With LDA, we obtain for InAlPSb (R3m, No. 160) ((0001) in-plane biaxial strain of -2%) (remark: without LO-TO splitting) a top zone-centre optical mode of 424 cm⁻¹.

Calculations on fluorite-type cobalt disilicide (Fm3̄m, No. 225) ((001) in-plane biaxial strain of -2%) with GFN1-xTB (tight binding) (remark: without LO-TO splitting) yield a top zone-centre optical mode of 353 cm⁻¹.

Calculations on CuAuO₂ (P3̄m1, No. 164) with MACE-MPA-0 (machine-learned potential) (remark: without LO-TO splitting) yield a top zone-centre optical mode of 436 cm⁻¹.

With PBE+D3(BJ), we obtain for Hg₂AsI (R3m, No. 160) (remark: without LO-TO splitting) a top zone-centre optical mode of 189 cm⁻¹.

With rev-vdW-DF2, we obtain for HgCdSe₂ (P3m1, No. 156) (at a pressure of 3 GPa) (remark: without LO-TO splitting) a top zone-centre optical mode of 192 cm⁻¹.

With MACE-MPA-0 (machine-learned potential), we obtain for CoIrGeSi (Pmn2₁, No. 31) (remark: doubtful: it relaxed to a cell whose proportions differ from the given one's by over 8%; without LO-TO splitting) a top zone-centre optical mode of 433 cm⁻¹.

With PET-OMat-S (machine-learned potential), we obtain for MnFe₃Pt₂Ni₂ (Pmmm, No. 47) (remark: without LO-TO splitting) a top zone-centre optical mode of 259 cm⁻¹.

With SevenNet-0 (machine-learned potential), we obtain for Mg₄CdZnO₆ (P3̄m1, No. 164) (remark: without LO-TO splitting) a top zone-centre optical mode of 584 cm⁻¹.